{"formula": "SnReSe4", "sg": "P2/m, monoclinic", "xc": "PBE", "total magnetic moment per atom [μ_B/atom]": 0.17}
{"formula": "Mg3SbBi", "sg": "P3m1, trigonal", "case": "-1.6% biaxial strain parallel to (0001)", "xc": "PBEsol", "strain energy [meV per atom]": 4.157, "mean in-plane stress σ∥ (positive = tensile) [GPa]": -1.610}
{"formula": "Y2AlSi2", "sg": "Immm, orthorhombic", "case": "+0.75% biaxial strain parallel to (001)", "xc": "PBE", "calculated band gap [eV]": 0.00}
{"formula": "HfSiO4", "sg": "F-43m, cubic", "case": "-1.6% biaxial strain parallel to (001)", "xc": "PBE", "εs": 3.9, "lab value": "unstrained HfSiO4 (amorphous): static permittivity 11"}
{"formula": "Cs2TlBiF6", "sg": "Fm-3m", "xc": "LDA", "calculated band gap [eV]": 2.29}
{"formula": "MoGeSi", "sg": "I4mm, tetragonal", "case": "under uniaxial strain of +1.5% in the [001] direction", "xc": "PBEsol", "lattice parameter along the a axis [Å]": 3.237, "cell length c [Å]": 8.133, "ρ [g cm⁻³]": 7.667, "average nearest-neighbor distance ⟨dNN⟩ [Å]": 2.629, "minimum first-shell coordination distance d_min of Mo [Å]": 2.620, "maximum first-shell Mo–neighbour separation r_max [Å]": 2.790}
{"formula": "6H-ZnSe", "xc": "HSE06+D3(BJ)", "calculated band gap [eV]": 2.55, "lab value": "ZnSe (F-43m): band gap 2.58 eV (298 K, direct)"}
{"formula": "AgZr2", "sg": "I4/mmm, tetragonal", "case": "constrained to the CuZr2 lattice", "xc": "LDA", "density of states N(E) averaged over approximately EF ± 0.2 eV [states/eV per atom]": 0.557}